First-principles data

We ran RPBE on the (101) surface plane of Ga10ZnPdTi4 in P4/mmm and found that its adsorption energy of intact H2 (RPBE) is -0.23 eV. When the (011) surface plane of NiCo2Ge3 in Pnma is calculated with RPBE, the adsorption energy of intact H2 (RPBE) is -0.14 eV. When the (112) surface plane of Re2MoAs7 in I4/mmm is calculated with RPBE, the adsorption energy of intact H2 (RPBE) is -0.25 eV. When the (011) surface of RhCdSn in Fddd is calculated with RPBE, the adsorption energy of intact H2 (RPBE) is -0.11 eV. We ran RPBE on the (001) surface plane of Zn2Ni in Cmm2 and found that its adsorption energy of intact H2 (RPBE) is -0.11 eV. When the (011) surface plane of Co4Ge3As in Pm is calculated with RPBE, the adsorption energy of intact H2 (RPBE) is -0.12 eV. We ran RPBE on the (511) surface plane of Ni2Co2Fe in Cmmm and found that its adsorption energy of intact H2 (RPBE) is -0.06 eV.